Simulation summary

* HfO$_2$ in No. 29: DFT (PBEsol) effective mass of electrons 1.86 mₑ
* Rh$_2$Ni$_3$ in No. 71, (001) in-plane biaxial strain of +1.5%: r2SCAN meta-GGA electronic density of states near the Fermi level (within about 0.2 eV) 1.022 states/eV per atom, spin polarisation of the electronic states near the Fermi level -62.92 %